Computed values

Task: estimate the r2SCAN result for an O atom (bonded to 1 In and 3 Zn; 3.95 Å from the defect) at interstitial H (charge -1; as a hydroxyl; nearest metals Zn at 2.4 Å, Zn at 2.4 Å, Ga at 2.5 Å, In at 2.9 Å and Ga at 2.9 Å) in amorphous InGaZnO4 of low density (5.53 g/cm³) (remark: such values missed their lab check; a learned potential made the glass; metals trap two of the electrons, and in HSE06 such forms are almost never as stable as charge +1; includes a lasting rearrangement of the glass; the sign means little, as η is near 1).
Answer: C_Q(¹⁷O) 2.33 MHz and EFG asymmetry parameter η 1

Task: estimate the rev-vdW-DF2//r2SCAN+rVV10 result for the reaction O-[C4H12NSi]* + HfCp2Cl2 → O-Hf(C5H5)2Cl* + [C4H12NSi]Cl (HfCp2Cl2 = dichlorobis(cyclopentadienyl)hafnium) at a full inhibitor layer of bis(dimethylamino)dimethylsilane (bound by SiMe2(NMe2)2 + H* → SiC4H12N* + C2H7N; 2.1 per nm²), less one molecule per cell, on a-SiO2 slab with 4.1 surface OH per nm² (1.45 nm² of surface per supercell) (remark: not checked against measurements; one patch of a glass that a learned potential made; the reference layer relaxed to a lower form; the slab has a lower form).
Answer: reaction energy to the adsorbed products, relative to the separated reactants 0.06 eV and ΔEr for non-interacting reactants going to non-interacting products 0.25 eV